crystal  symmetry  method  result
Ba2WPN5  P-1  DFT-r2SCAN  calculated band gap E_g 2.94 eV
TaAu2  P6/mmm  DFT-r2SCAN  net magnetic moment μ 0.00 μB/atom